DFT results

Q: What does DFT (PBEsol) give for a zinc dopant on an indium site (site 4 of 4) in In₉LaCa₂ (space group #123) (1/18 substitution)?
A: The substitution energy is 0.5 eV.

Task: estimate the r2SCAN+D3(BJ) result for In₃Se (space group #166).
Answer: computed band gap 0.0 eV

Task: estimate the DFT (PBEsol) result for Ti₃Se (space group #63).
Answer: frequency of the lowest Γ-point optical mode (negative values denote imaginary frequencies) 97.25 cm-1

Task: estimate the DFT (r2SCAN) result for an iodine dopant on a selenium site (site 1 of 3) in Sn₄ZrS₇Se₃ (space group #156) (1/9 substitution).
Answer: computed ε(lowest unoccupied) − ε(highest occupied) 0.000 eV